First-principles data

Calculations on the Nb-Ni-Al compound NbNiAl in #107 with DFT (r2SCAN) yield a nearest-neighbour bond length d(Ni–Al) of 2.44 Å and a nearest-neighbour bond length d(Nb–Ni) of 2.73 Å.